Task: estimate the DFT (PBE) result for ZnPt in Pm-3m.
Answer: density 14.83 g/cm3, cohesive energy 3.83 eV atom⁻¹ and density of states at the Fermi energy 0.50 per eV per atom